r²SCAN gives Ag diffusion along the symmetrical [1-10] tilt boundary (Σ = 3, (112) boundary plane) in body-centred cubic Mo (remark: this method missed its lab check) a migration barrier of the pair of substitutional Ag and a vacancy on Mo sites (along [1-10]) of 1.63 eV and a migration barrier of the pair of substitutional Ag and a vacancy on Mo sites (along [11-1]) of 1.46 eV.